First-principles data

We ran LDA on 2L ZrSe<sub>2</sub> with antiparallel AbC-AcB stacking order (stacking listed bottom to top, anions in uppercase, symmetric dual-gate doping, electronic temperature 300 K, fixed atomic positions, step = top minus bottom vacuum potential, both extrapolated to the midplane between the outermost atoms) (remark: the same calculation in r2SCAN+rVV10 missed its lab check) and found that its electrostatic potential step with 3×10¹³ electrons per cm² is 40.2 mV.

We ran rev-vdW-DF2 on 2L PtS<sub>2</sub> with antiparallel AbC-AcB stacking order (stacking listed bottom to top, anions in uppercase, symmetric dual-gate doping, electronic temperature 300 K, fixed atomic positions, step = top minus bottom vacuum potential, both extrapolated to the midplane between the outermost atoms) (remark: the same calculation in r2SCAN+rVV10 missed its lab check) and found that its electrostatic potential step with 3×10¹³ electrons per cm² is 79.0 mV.

When a parallel bilayer of MoSe2 on WSe2 in AbA BcB stacking (sites lettered from the bottom, anions in capitals, strained to a common lattice, doped by two symmetric gates, carriers at 300 K, atoms held fixed, steps are vacuum above minus below, each extrapolated to the plane midway between the outermost atoms) is calculated with r2SCAN+rVV10 (remark: this method missed its lab check), the electrostatic potential step with 3×10¹³ electrons per cm² is -237.2 mV.

When 4-layer MoS<sub>2</sub> with AbA BcB CaC AbA stacking (stacking listed bottom to top, anions in uppercase, symmetric dual-gate doping, electronic temperature 300 K, fixed atomic positions, step = top minus bottom vacuum potential, both extrapolated to the midplane between the outermost atoms) is calculated with rev-vdW-DF2 (remark: the same calculation in r2SCAN+rVV10 missed its lab check), the electrostatic potential step with 3×10¹³ electrons per cm² is -34.3 mV.

We ran rev-vdW-DF2 with spin-orbit coupling on a 3-layer MoSe<sub>2</sub> slab with the stacking sequence AbA BcB CaC (stacking listed bottom to top, anions in uppercase, symmetric dual-gate doping, electronic temperature 300 K, fixed atomic positions, step = top minus bottom vacuum potential, both extrapolated to the midplane between the outermost atoms) (remark: the same calculation in r2SCAN+rVV10 missed its lab check) and found that its electrostatic potential step with 3×10¹³ electrons per cm² is -41.5 mV.

We ran r2SCAN+rVV10 on a 3R-like MoSi<sub>2</sub>N<sub>4</sub> homobilayer with the stacking sequence AbBcBbA BcCaCcB (stacking listed bottom to top, anions in uppercase, symmetric dual-gate doping, electronic temperature 300 K, fixed atomic positions, step = top minus bottom vacuum potential, both extrapolated to the midplane between the outermost atoms) (remark: this method missed its lab check) and found that its electrostatic potential step with 3×10¹³ electrons per cm² is 17.0 mV.

When 2L MoSSe (SeMoS–SMoSe, AbA BcB stacking) (stacking listed bottom to top, anions in uppercase, symmetric dual-gate doping, electronic temperature 300 K, fixed atomic positions, step = top minus bottom vacuum potential, both extrapolated to the midplane between the outermost atoms) is calculated with LDA (remark: the same calculation in r2SCAN+rVV10 missed its lab check), the electrostatic potential step with 3×10¹³ electrons per cm² is -49.8 mV.

When a 3-layer InSe slab with the stacking sequence AbbA BccB CaaC (stacking listed bottom to top, anions in uppercase, symmetric dual-gate doping, electronic temperature 300 K, fixed atomic positions, step = top minus bottom vacuum potential, both extrapolated to the midplane between the outermost atoms) is calculated with r2SCAN+rVV10 (remark: this method missed its lab check), the electrostatic potential step with 3×10¹³ electrons per cm² is -14.4 mV.

When a WS<sub>2</sub> multilayer with 3 layers ordered AbA, CaC, AbA from bottom to top (stacking listed bottom to top, anions in uppercase, symmetric dual-gate doping, electronic temperature 300 K, fixed atomic positions, step = top minus bottom vacuum potential, both extrapolated to the midplane between the outermost atoms) is calculated with rev-vdW-DF2 with spin-orbit coupling (remark: the same calculation in r2SCAN+rVV10 missed its lab check), the electrostatic potential step with 3×10¹³ electrons per cm² is 0.0 mV.

When 2L SnS<sub>2</sub> with antiparallel AbC-AcB stacking order (stacking listed bottom to top, anions in uppercase, symmetric dual-gate doping, electronic temperature 300 K, fixed atomic positions, step = top minus bottom vacuum potential, both extrapolated to the midplane between the outermost atoms) is calculated with LDA (remark: the same calculation in r2SCAN+rVV10 missed its lab check), the electrostatic potential step with 3×10¹³ electrons per cm² is -18.9 mV.

We ran rev-vdW-DF2 with spin-orbit coupling on 2L PtSe<sub>2</sub> with antiparallel AbC-AcB stacking order (stacking listed bottom to top, anions in uppercase, symmetric dual-gate doping, electronic temperature 300 K, fixed atomic positions, step = top minus bottom vacuum potential, both extrapolated to the midplane between the outermost atoms) (remark: the same calculation in r2SCAN+rVV10 missed its lab check) and found that its electrostatic potential step with 3×10¹³ electrons per cm² is 75.4 mV.

We ran r2SCAN+rVV10 on a 3-layer stack of H-MoTe2 in AbA BcB CaC stacking (sites lettered from the bottom, anions in capitals, doped by two symmetric gates, carriers at 300 K, atoms held fixed, steps are vacuum above minus below, each extrapolated to the plane midway between the outermost atoms) (remark: this method missed its lab check) and found that its electrostatic potential step with 3×10¹³ electrons per cm² is -24.8 mV.